Computed values

PBEsol on HSE06 geometries run on HfSiO4 (I41/amd), Y on Hf's site, charge 0, spin 1/2, about C1 symmetry, nucleus: O with 1 Si at 1.64 Å and 2 Hf at 2.14 to 2.26 Å, 2.66 Å from the atom with the most spin (remark: the defect's images may have set the spin's place) finished: ¹⁷O isotropic hyperfine coupling constant = -3.81 MHz, anisotropic part b of the ¹⁷O hyperfine interaction (A∥ = a_iso + 2b) = -2.74 MHz, ¹⁷O nuclear quadrupole coupling e²Qq/h = 3.10 MHz, spin-up minus spin-down electron count in the atom's Voronoi cell = 0.016 electrons
r2SCAN on HSE06 geometries run on monoclinic HfO2 (P21/c), Hg on Hf's site, charge -3, spin 1/2, about C1 symmetry, nucleus: O with 2 Hf at 1.93 to 2.01 Å and 1 Hg at 2.28 Å, 2.28 Å from the atom with the most spin (remark: this charge is never the stable one; in a test radical the isotropic part was over 25% off the all-electron value) finished: ¹⁷O isotropic hyperfine coupling constant = -77.6 MHz, anisotropic part b of the ¹⁷O hyperfine interaction (A∥ = a_iso + 2b) = -7.01 MHz
PBEsol on HSE06 geometries run on α-Al2O3 (R-3c), Ca on Al's site next to F on O's site, charge +2, spin 1, about C1 symmetry, nucleus: O with 3 Al at 1.86 to 1.96 Å, 1 O at 2.13 Å and 1 Ca at 2.14 Å, 2.13 Å from the atom with the most spin, mean of 2 alike finished: ¹⁷O isotropic hyperfine coupling constant = -21.5 MHz, anisotropic part b of the ¹⁷O hyperfine interaction (A∥ = a_iso + 2b) = -29.5 MHz, ¹⁷O nuclear quadrupole coupling e²Qq/h = -4.94 MHz, spin-up minus spin-down electron count in the atom's Voronoi cell = 0.366 electrons
r2SCAN on HSE06 geometries run on beta-Ga2O3 (C2/m), F on O's site next to Mg on Ga's site, charge +1, spin 1/2, on the O site with 3 Ga at a mean 1.91 Å and the Ga site with 6 O at a mean 2.00 Å, about C1 symmetry, nucleus: O with 2 Ga at 1.92 to 2.11 Å and 1 Mg at 2.13 Å, with the most spin (remark: in a test radical the isotropic part was over 25% off the all-electron value) finished: ¹⁷O isotropic hyperfine coupling constant = -91.2 MHz, anisotropic part b of the ¹⁷O hyperfine interaction (A∥ = a_iso + 2b) = -110 MHz
DD-PBE0 on HSE06 geometries run on cubic Y2O3 (Ia-3, #206), complex of an O vacancy and Y-site Si, charge 0, spin 1/2, on the Y site with 6 O at a mean 2.28 Å, about C1 symmetry, nucleus: O with 1 Si at 1.68 Å and 3 Y at 2.41 to 2.48 Å, 1.68 Å from the atom with the most spin (remark: this charge is never the stable one) finished: ¹⁷O isotropic hyperfine coupling constant = -6.71 MHz, anisotropic part b of the ¹⁷O hyperfine interaction (A∥ = a_iso + 2b) = -7.42 MHz, ¹⁷O nuclear quadrupole coupling e²Qq/h = -2.53 MHz, spin-up minus spin-down electron count in the atom's Voronoi cell = 0.045 electrons
PBEsol on HSE06 geometries run on ZnO, Zn-site Re, charge +2, spin 3/2, about Cs symmetry, nucleus: O with 3 Zn at 2.03 to 2.07 Å and 1 Re at 2.04 Å, 2.04 Å from the atom with the most spin (remark: another electronic state than HSE06's) finished: ¹⁷O isotropic hyperfine coupling constant = -2.67 MHz, anisotropic part b of the ¹⁷O hyperfine interaction (A∥ = a_iso + 2b) = 3.27 MHz, ¹⁷O nuclear quadrupole coupling e²Qq/h = -1.73 MHz, spin-up minus spin-down electron count in the atom's Voronoi cell = 0.140 electrons
HSE06 run on monoclinic ZrO2, complex of Zr-site Sc and O-site F, charge +1, spin 1/2, on the O site with 3 Zr at a mean 2.09 Å, about C1 symmetry, nucleus: O with 3 Zr at 2.04 to 2.22 Å, 2.69 Å from the atom with the most spin finished: ¹⁷O isotropic hyperfine coupling constant = -11.7 MHz, anisotropic part b of the ¹⁷O hyperfine interaction (A∥ = a_iso + 2b) = -11.0 MHz, ¹⁷O nuclear quadrupole coupling e²Qq/h = -1.59 MHz, asymmetry of the EFG tensor = 0.72, spin-up minus spin-down electron count in the atom's Voronoi cell = 0.063 electrons, spin-up minus spin-down s occupation in the atom's PAW sphere = 0.002 electrons
r2SCAN on HSE06 geometries run on cassiterite (SnO2), Sn-site Mo, charge +1, spin 1/2, about D2h symmetry, nucleus: O with 3 Sn at 2.06 to 2.07 Å, 4.97 Å from the atom with the most spin, mean of 4 alike (remark: in a test radical the isotropic part was over 25% off the all-electron value) finished: ¹⁷O isotropic hyperfine coupling constant = -1.34 MHz, anisotropic part b of the ¹⁷O hyperfine interaction (A∥ = a_iso + 2b) = -0.31 MHz
PBEsol on HSE06 geometries run on rutile GeO2 (P42/mnm), W on Ge's site, charge +1, spin 1/2, about D2h symmetry, nucleus: O with 3 Ge at 1.87 to 1.92 Å, 3.46 Å from the atom with the most spin, mean of 4 alike finished: ¹⁷O isotropic hyperfine coupling constant = -9.10 MHz, anisotropic part b of the ¹⁷O hyperfine interaction (A∥ = a_iso + 2b) = -1.21 MHz, ¹⁷O nuclear quadrupole coupling e²Qq/h = 7.90 MHz, spin-up minus spin-down electron count in the atom's Voronoi cell = 0.008 electrons
DD-PBE0 on HSE06 geometries run on A-type La2O3, complex of La-site Ge and La-site Ge, charge +1, spin 1/2, about C1 symmetry, nucleus: O with 5 La at 2.42 to 2.82 Å, 3.31 Å from the atom with the most spin, mean of 2 alike (remark: this charge is never the stable one) finished: ¹⁷O isotropic hyperfine coupling constant = -10.0 MHz, anisotropic part b of the ¹⁷O hyperfine interaction (A∥ = a_iso + 2b) = -3.76 MHz, ¹⁷O nuclear quadrupole coupling e²Qq/h = 1.23 MHz, spin-up minus spin-down electron count in the atom's Voronoi cell = 0.030 electrons
r2SCAN on HSE06 geometries run on bixbyite In2O3, complex of In-site Ti and In-site Mg, charge +1, spin 1/2, on the In site with 6 O at a mean 2.18 Å and the In site with 6 O at a mean 2.19 Å, about C1 symmetry, nucleus: O with 1 Ti at 1.93 Å, 1 In at 2.36 Å and 1 Mg at 2.48 Å, with the most spin (remark: a lower, rearranged state exists; in a test radical the isotropic part was over 25% off the all-electron value) finished: ¹⁷O isotropic hyperfine coupling constant = -87.2 MHz, anisotropic part b of the ¹⁷O hyperfine interaction (A∥ = a_iso + 2b) = -91.1 MHz
PBEsol on HSE06 geometries run on alpha-quartz SiO2 (P3221), Zr on Si's site next to interstitial Cu, charge 0, spin 1/2, about C1 symmetry, nucleus: O with 2 Si at 1.63 to 1.64 Å and 1 Cu at 2.19 Å, 2.19 Å from the atom with the most spin (remark: this charge is never the stable one) finished: ¹⁷O isotropic hyperfine coupling constant = -34.5 MHz, anisotropic part b of the ¹⁷O hyperfine interaction (A∥ = a_iso + 2b) = -2.43 MHz, ¹⁷O nuclear quadrupole coupling e²Qq/h = -4.79 MHz, spin-up minus spin-down electron count in the atom's Voronoi cell = 0.024 electrons